Computed values

Task: estimate the HSE06 on r2SCAN geometries result for an O atom (bonded to 2 In and 1 Zn; 3.16 Å from the defect) at an O vacancy (charge +2; the missing O was bonded to 1 In and 2 Ga; nearest metals Ga at 1.9 Å, Ga at 2.2 Å, In at 2.7 Å, Ga at 3.2 Å and Zn at 3.5 Å) in underdense amorphous InGaZnO4 of density 5.24 g/cm³ (remark: such values missed their lab check; a learned potential made the glass).
Answer: quadrupole coupling C_Q of ¹⁷O 5.95 MHz